At the DFT-PBE level, Sc5CoSb3 (P63/mcm) (remark: doubtful) shows an average DOS within approximately ±0.4 eV of the Fermi level of 0.837 states/eV per atom and a maximum atom-resolved spin moment of 0.216 Bohr magnetons.
According to DFT-PBEsol, Rh2Al5 (P63/mmc) (+1.5% biaxial strain in the (10-10) plane) has an average DOS within approximately ±0.4 eV of the Fermi level of 0.179 states/eV per atom, a total energy per atom referenced to zero strain of 5.712 meV/atom and an avg. in-plane stress (+ = tension) of 4.018 GPa.